With HSEsol, we obtain for a (001) film of Hf2O (about 8 Å thick, with Ti for the outermost Hf) a computed electronic band gap of 0.00 eV. With vdW-DF3-opt1, we obtain for δ-phase Y4Zr3O12 a computed electronic band gap of 4.04 eV. With r²SCAN, we obtain for Tl2MnSnCl6 (R-3) (remark: not the ground state) a computed electronic band gap of 2.13 eV. With HISS+SOC, we obtain for Y2Sb (P4/nmm, no. 129) a computed electronic band gap of 0.00 eV.